{"compound": "amorphous In-Ga mixed oxide with a molar In-to-Ga ratio of 1:2", "system": "O atom (bonded to 3 In and 1 Ga; 3.24 Å from the defect) at an O vacancy holding one H (charge +1; as H on metal; the missing O was bonded to 1 In and 2 Ga; nearest metals Ga at 1.7 Å, In at 2.2 Å, Ga at 2.4 Å, In at 3.2 Å and Ga at 3.6 Å)", "method": "DFT-r2SCAN", "remark": "such values missed their lab check; a learned potential made the glass", "¹⁷O NMR quadrupolar coupling parameter C_Q [MHz]": 2.85, "electric field gradient asymmetry parameter": 0.46}
{"compound": "ZnS", "space_group": "F-43m, no. 216", "system": "O substituting for S at an undissociated screw dislocation, Burgers vector 1/2⟨110⟩, line along ⟨110⟩, core structure: shuffle set, in the middle of a six-membered ring, one defect per 15.2 Å of line", "method": "HSE06 on r2SCAN geometries", "remark": "the same calculation in r2SCAN missed its lab check in Si; the core shifts or is rebuilt, so it depends on the defects' spacing", "defect–dislocation binding energy at EF = EV + 0.13 eV, positive for attraction [eV]": 1.20, "defect–dislocation binding energy at EF = EV + 3.19 eV, positive for attraction [eV]": 0.81}
{"compound": "unpassivated, adsorbate-free Ge(001) surface, 2×1", "system": "reaction SnH4(g) → SnH3* + H* (dissociative adsorption; SnH3 goes to the Ge atom and H to the Sn atom) at neighbouring atoms of two dimers in one row (bare Ge and bare Sn), 2.56 nm² cell", "method": "HSE06-D3(BJ)//r2SCAN+rVV10", "remark": "r2SCAN+rVV10 missed its lab check on barriers; a barrierless path may exist; a lower path may exist; may be too high, as neighbouring dimers tilt alike at a saddle", "forward reaction barrier from the adsorbed state [eV]": 0.81, "ETS − E(separated reactants) [eV]": 0.20, "reverse barrier height Eb,rev [eV]": 0.30}
{"compound": "thermal ALD of RuAl on Al/Ru-terminated RuAl(110) from Ru(Me-amd)2(CO)2, then AlH3(N(CH3)3)", "system": "doses: 10 Pa for 2 s then 100 Pa for 10 s, with 5 s purges, Me-amd: N,N'-dimethylacetamidinate", "method": "a mean-field microkinetic model on RPBE//rev-vdW-DF2 (worse than guessing on published processes)", "remark": "this model missed its lab check; the precursor already loosens a ligand as it lands; the model has no sink for the precursor's carbon, so any that stays limits growth; the cycles deposit an excess of the co-reactant's metal, with solid AlN favoured; the co-reactant alone keeps depositing its own metal", "net areal density of Al atoms added per cycle at 100 °C [atoms/nm²]": 1500, "net areal density of Ru atoms added per cycle at 100 °C [atoms/nm²]": 0.00}
{"compound": "diffusion of the pair of substitutional Ti and a vacancy on Al sites in bulk θ-CuAl2", "method": "DFT-PBEsol", "remark": "not checked against measurements", "barrier to migration [eV]": 1.39}
{"compound": "orthorhombic Ta3N5", "system": "silver replacing tantalum, on the 8f site with 6 N neighbours at a mean 2.09 Å", "method": "DFT-HSE06", "remark": "a charge may not be stable; a further charge may be stable", "highest thermodynamically stable charge state [e]": 4}
{"compound": "interstitial H near the interface of HfO2/SiO2 on Si(110)", "system": "0.6 Å into the Si from interface 1, the upper (110) face of Si against SiO2, bonded to 1 Si at charge +1, bonded to 1 Si at charge -1, Fermi level at the VBM of Si, against H2 molecules", "method": "DFT-r2SCAN", "remark": "one site in one model; not checked against measurements", "formation energy of the +1 charge state [eV]": 0.48, "formation energy of the 0 charge state [eV]": 1.43}
{"compound": "amorphous HfO2 on amorphous InGa3Zn2O8", "system": "Ga vacancy with added 3 H (charge +3; spin moment 1 μB; 2.4 Å into the amorphous InGa3Zn2O8 from the interface; nearest its centre are In at 1.2 Å, O at 1.4 Å and H at 2.0 Å) in a stack", "method": "PBEsol on HSE06 geometries", "remark": "atoms' shifts narrowly missed their lab check; one small model of the interface; includes a wider rearrangement of the stack; an unsure alignment; atoms move off their sites", "defect-induced initial-state Ga 2p core-level shift for one atom 4.8 Å from the defect center [eV]": 0.31, "defect-induced initial-state O 1s core-level shift for one atom 5.0 Å from the defect center [eV]": -0.43, "defect-induced initial-state O 1s core-level shift for one atom 5.9 Å from the defect center [eV]": 0.38}
{"compound": "glassy TiSi2O6", "system": "reaction Si-O + NH3 → Si-NH2 + H-O of one molecule with one Si-O bond, at one 1.6 Å bond picked as typical, with the attacked Si bonded to 4 O, and the leaving O to 1 Si and 2 Ti at angles of 100° and 151° to the bond", "method": "rev-vdW-DF2 on r2SCAN+rVV10 geometries", "remark": "not checked against measurements; a learned potential made the glass; other bonds change too; the search is unsure in glasses with a metal; includes a lasting rearrangement of the glass", "energy of the pre-reaction complex relative to the gas-phase molecule and the bare glass [eV]": -0.23}
{"compound": "reaction Si(OH)3(OP(O)(OH)2) + H2O2 → H3PO4 + Si(OH)3(OOH) in aqueous solution", "system": "undissociated molecules at 1 mol/L in pure water, no explicit solvent", "method": "PBE0-D3(BJ)/SMD//B3LYP-D4", "remark": "checked against only a few measurements", "reaction free energy at 25 °C [kJ mol⁻¹]": 18.2}
{"compound": "aqueous In-P scission with HF as the etching species (In(OH)2(H2O)-PH2 cluster for InP)", "system": "1 further explicit water, etchant at 1 mol/L, a path on which the metal first binds the new group", "method": "ωB97M-V/SMD//B3LYP-D4", "remark": "this method missed its lab check; includes the metal's uptake of water; the metal may hold too few waters", "G_rel of the reactant complex (RC) at 25 °C, with the infinitely separated reactants set to zero [kJ mol⁻¹]": -14.0, "free energy of TS1 (H transfer) relative to isolated reactants at 25 °C [kJ mol⁻¹]": 66.2, "Gibbs energy of the first intermediate relative to the separated reactants, with the bond whole and no new group other than water on the metal, 25 °C [kJ mol⁻¹]": 29.9, "G_rel(TS2) at 25 °C (In–F bond making, isolated reactants = 0) [kJ mol⁻¹]": 57.7, "Gibbs energy of the 2nd intermediate with respect to the infinitely separated reactants at 25 °C (bond retained, new group other than water coordinated to the metal) [kJ mol⁻¹]": 6.0, "G(TS3, In-P breaking) − ΣG(isolated reactants) at 25 °C [kJ mol⁻¹]": 7.6}
{"compound": "one Co atom adsorbed on two Ru monolayers grown pseudomorphically on Ir(111)", "method": "r2SCAN+rVV10", "remark": "the added element's arrangement is assumed", "adatom–Ru bond length (shortest) at the lowest-barrier diffusion transition state [Å]": 2.36, "elevation above the unadsorbed surface's outermost atom at the activated state of the easiest hop [Å]": 1.84, "net Bader charge at the saddle point of the lowest-energy hopping path [e]": 0.21, "abs(μ_spin) on the adatom (Hirshfeld, easiest-hop saddle) [μB]": 2.27}